First-principles data

Within PBEsol+D3(BJ)-ATM, Br2 Mg1 (P42/mnm, no. 136) (remark: without LO-TO splitting) is found to have a highest Γ-point phonon frequency of 285 cm⁻¹.
Mo2 Ta1 Ti1 (P4/mmm, no. 123) was studied in PET-OMat-S (machine-learned potential) (remark: without LO-TO splitting), where its highest Γ-point phonon frequency equals 268 cm⁻¹.
Within PET-OMAD-S (machine-learned potential), C5 Si4 Sn1 (R3m, no. 160) (remark: without LO-TO splitting) is found to have a highest Γ-point phonon frequency of 900 cm⁻¹.
C5 Hf1 Ta4 (C2/m, no. 12) was studied in PET-OMAD-S (machine-learned potential) (remark: without LO-TO splitting), where its highest Γ-point phonon frequency equals 674 cm⁻¹.